DFT results

LAK ΔSCF on r2SCAN geometries gives an O atom (of a hydroxyl; neighbours Zn at 1.99 Å (which has 4 O), In at 2.17 Å (6 O), In at 2.45 Å (6 O); H at 1.006 Å; 1.01 Å from the defect) at interstitial H (charge -1; as a hydroxyl; nearest metals Ga at 2.5 Å, Zn at 2.6 Å, Zn at 2.7 Å, In at 2.7 Å and Zn at 2.8 Å) in amorphous InGaZnO4 (cooled at 270 K/ps) (remark: a learned potential made the glass; it may ionize in a larger cell; metals trap two of the electrons, and in HSE06 such forms are almost never as stable as charge +1; includes a lasting rearrangement of the glass; without the cell's charged background, about 0.2 eV higher per unit of positive charge) an O 1s core-level shift (CLS) from the mean O binding energy in the pristine film of 0.53 eV.